First-principles data

DFT (PBE) predicts that the Sb_Ge defect in ordered Ge0.5SiSn0.5C (P3m1) (1 out of 9) has a unit-cell edge length a of 3.532 angstrom, a c-axis length of 8.860 angstrom, an average bond length at the dopant site (3 nearest neighbors) of 2.470 angstrom and a volume change per atom of 0.937 %.

PET-OMAD-S (machine-learned potential) gives MgAlInTiN4 (P3m1) an atomic volume of 12.0 Å³ per atom.

mBJ gives cubic perovskite RbMgF3 (Pm-3m) a theoretical largest gap near EF of 10.50 eV and a theoretical HOMO-LUMO gap of 10.50 eV.

DFT (PBEsol) gives Ti2AlGaO6 (R3) a mass density of 4.876 g/cm3, a mean nearest-neighbour distance of 1.919 angstrom, a unit-cell edge length a of 5.020 angstrom, a c-axis length of 13.50 angstrom, an average distance from Al to its 6 nearest neighbors of 1.935 angstrom and an average distance from Ga to its 6 nearest neighbors of 2.032 angstrom.